InNiF₆ in R3̄, uniaxial strain ε = +1.5% along [0001] / DFT (PBEsol) / calculated band gap 0.00 eV
HgMg₄S₅ in I4̄m2 / DFT (r2SCAN) (remark: without LO-TO splitting) / maximum zone-center phonon frequency (no LO-TO splitting) 404 cm-1